DFT results

Fe₃Zn in Pm-3m by hybrid DFT (HSE06) → volume 12.9 Å³ per atom
InAl₂P₃ in I-4m2, constrained to the InAl₂As₃ lattice by DFT (r2SCAN) → calculated smallest direct gap 1.884 eV
ordered Sc₀.₅Al₀.₅N in R3m by DFT-PBEsol (remark: without LO-TO splitting) → top optical phonon 762 cm⁻¹
SrTiF₆ in R-3m, (0001)-plane biaxial strain: -2.25%, cell clamped out of plane by HISS → calculated smallest direct gap 7.676 eV